DFT results

## α-Ga₂O₃, Hf(Ga), substituted fraction x = 1/16
r²SCAN results
lattice parameter a: 5.044 Å
c lattice constant: 13.60 Å
average distance from the dopant site to its 6 nearest neighbors: 2.079 Å
relative change in volume per atom: 3.645 %

## Cu1 Fe2 Sc5 (No. 69)
r²SCAN results
lattice parameter a: 9.494 Å
b-axis lattice constant: 9.494 Å
c lattice constant: 13.25 Å

## Co4 Ta1 Zr1 (No. 216), Ti(Zr), substituted fraction x = 1/4
r²SCAN results
lattice parameter a: 6.812 Å
average distance from the dopant site to its 16 nearest neighbors: 2.814 Å
relative change in volume per atom: -1.429 %

## L21 NbRu₂Al, Au(Al), substituted fraction x = 1/8
r²SCAN results
lattice parameter a: 6.169 Å
average distance from the dopant site to its 8 nearest neighbors: 2.754 Å
relative change in volume per atom: 0.710 %

## Mn8 Nb3 W1 (No. 156), Fe(Mn) (site 2 of 4), substituted fraction x = 1/24
r²SCAN results
remark: doubtful
lattice parameter a: 4.951 Å
c lattice constant: 7.828 Å
average distance from the dopant site to its 6 nearest neighbors: 2.418 Å
relative change in volume per atom: 8.956 %

## C2 Ca1 Co1 Fe1 (No. 119)
r²SCAN results
lattice parameter a: 3.398 Å
c lattice constant: 9.960 Å

## As3 B4 Ga2 Sb3 (No. 156)
r²SCAN results
lattice parameter a: 3.758 Å
c lattice constant: 18.56 Å

## Ga2 La5 (No. 72)
PBEsol results
lattice parameter a: 7.929 Å
b-axis lattice constant: 15.07 Å
c lattice constant: 6.698 Å
density: 6.922 g cm⁻³
average distance from each atom to its closest neighbor: 3.163 Å
minimum nearest-neighbour distance: 3.110 Å

## Mg1 Mn2 Pd5 (No. 12), Ag(Pd) (next to 2 Mg, 4 Mn and 6 Pd), substituted fraction x = 1/20
r²SCAN results
lattice parameter a: 5.744 Å
b-axis lattice constant: 5.744 Å
c lattice constant: 7.871 Å
average distance from the dopant site to its 12 nearest neighbors: 2.806 Å
relative change in volume per atom: 0.530 %

## Co2 Fe1 Ni4 Pt1 (No. 123), Pd(Pt), substituted fraction x = 1/4
r²SCAN results
lattice parameter a: 5.033 Å
c lattice constant: 3.624 Å
average distance from the dopant site to its 12 nearest neighbors: 2.544 Å
relative change in volume per atom: -0.197 %

## Fe8 Ni1 Pt3 (No. 47)
r²SCAN results
lattice parameter a: 3.544 Å
b-axis lattice constant: 3.802 Å
c lattice constant: 11.54 Å

## Ge2 Sc1 (No. 63), As(Ge) (next to 2 Ge and 6 Sc), substituted fraction x = 1/36
r²SCAN results
lattice parameter a: 3.872 Å
b-axis lattice constant: 15.06 Å
c lattice constant: 3.782 Å
average distance from the dopant site to its 8 nearest neighbors: 2.799 Å
relative change in volume per atom: -0.047 %

## Bi3 S1 Sb2 (No. 12)
r²SCAN results
lattice parameter a: 7.710 Å
b-axis lattice constant: 12.72 Å
c lattice constant: 4.509 Å
density: 8.349 g cm⁻³
average distance from each atom to its closest neighbor: 3.068 Å
average distance from S to its 6 nearest neighbors: 3.053 Å

## tetragonal AgGaS₂, Al(Ag), substituted fraction x = 1/8
r²SCAN results
lattice parameter a: 5.769 Å
c lattice constant: 10.43 Å
average distance from the dopant site to its 4 nearest neighbors: 2.283 Å
relative change in volume per atom: 0.811 %

## As2 Cd1 (No. 98)
r²SCAN results
lattice parameter a: 8.054 Å
c lattice constant: 4.705 Å
experimental value: a = 7.954, c = 4.678 Å (tetragonal, 300 K)

## K2 Nb1 O6 Ti1 (No. 99), Bi(Ti), substituted fraction x = 1/4
r²SCAN results
lattice parameter a: 3.989 Å
c lattice constant: 8.057 Å
average distance from the dopant site to its 6 nearest neighbors: 2.087 Å
relative change in volume per atom: 1.603 %

## Pt5 Zr3 (No. 123), Sc(Zr) (14-fold site), substituted fraction x = 1/12
r²SCAN results
lattice parameter a: 3.493 Å
c lattice constant: 11.64 Å
average distance from the dopant site to its 14 nearest neighbors: 3.069 Å
relative change in volume per atom: -0.259 %

## B2 Ir1 Ru1 Y1 (No. 119), Ag(Ru), substituted fraction x = 1/5
r²SCAN results
lattice parameter a: 3.877 Å
c lattice constant: 9.486 Å
average distance from the dopant site to its 4 nearest neighbors: 2.324 Å
relative change in volume per atom: -0.945 %

## Al4 Ca2 Ir1 Pt3 (No. 21), Ga(Al) (site 1 of 3), substituted fraction x = 1/12
r²SCAN results
lattice parameter a: 5.992 Å
b-axis lattice constant: 5.995 Å
c lattice constant: 10.25 Å
average distance from the dopant site to its 4 nearest neighbors: 2.541 Å
relative change in volume per atom: 0.048 %

## Sb2 Si1 Y4 (No. 122), Pb(Sb), substituted fraction x = 1/8
r²SCAN results
lattice parameter a: 8.994 Å
c lattice constant: 9.283 Å
average distance from the dopant site to its 8 nearest neighbors: 3.197 Å
relative change in volume per atom: 0.529 %

## Sc3Co2Al4 (P-6), Sn substituting for Al (8-fold site), 1 in 12
r²SCAN results
remark: doubtful
lattice parameter a: 7.273 Å
c lattice constant: 3.260 Å
relative change in volume per atom: 1.037 %

## Zr5Se4 (I4/m)
r²SCAN results
lattice parameter a: 10.46 Å
c lattice constant: 3.661 Å
density: 6.406 g cm⁻³
average distance from each atom to its closest neighbor: 2.775 Å
average distance from Se to its 6 nearest neighbors: 2.796 Å

## Au6 Cu1 In1 Sn8 (No. 164)
r²SCAN results
lattice parameter a: 4.269 Å
c lattice constant: 23.86 Å

## H1 K2 Rb1 Te1 (No. 123)
HSE06 results
lattice parameter a: 5.424 Å
c lattice constant: 5.528 Å

## 1T-TiS₂, Pt(Ti), substituted fraction x = 1/9
r2SCAN+rVV10 results
lattice parameter a: 3.407 Å
c lattice constant: 5.767 Å
average distance from the dopant site to its 6 nearest neighbors: 2.410 Å
relative change in volume per atom: 0.270 %

## Fe2 Hf1 O6 Pb1 (No. 31)
HSE06 results
remark: not the ground state
lattice parameter a: 7.693 Å
b-axis lattice constant: 5.609 Å
c lattice constant: 5.362 Å
density: 8.518 g cm⁻³
average distance from each atom to its closest neighbor: 2.051 Å
minimum nearest-neighbour distance: 1.999 Å

## Ba1 O6 Sr5 (No. 12)
r²SCAN results
lattice parameter a: 6.414 Å
b-axis lattice constant: 11.11 Å
c lattice constant: 6.406 Å

## O4 Pb3 (No. 55), Nb(Pb) (site 1 of 2), substituted fraction x = 1/12
r²SCAN results
lattice parameter a: 6.930 Å
b-axis lattice constant: 9.931 Å
c lattice constant: 3.446 Å
average distance from the dopant site to its 6 nearest neighbors: 2.019 Å
relative change in volume per atom: -0.603 %

## Cu3 S4 Ti1 (No. 215)
PBEsol results
lattice parameter a: 5.369 Å

## Hf2 Zn1 (No. 139), Ta(Hf), substituted fraction x = 1/18
r²SCAN results
lattice parameter a: 3.229 Å
c lattice constant: 11.13 Å
average distance from the dopant site to its 12 nearest neighbors: 3.030 Å
relative change in volume per atom: -0.888 %

## Ag2 Cu4 F1 O7 (No. 1), intermediate pair configuration
r²SCAN results
lattice parameter a: 6.388 Å
b-axis lattice constant: 6.393 Å
c lattice constant: 7.817 Å
d_min(F–F): 3.169 Å

## HfPd2In (P4/mmm), under +1.6% of biaxial strain in the (001) plane (on the ordered crystal's own axes)
PBEsol results
lattice parameter a: 3.401 Å
c lattice constant: 6.211 Å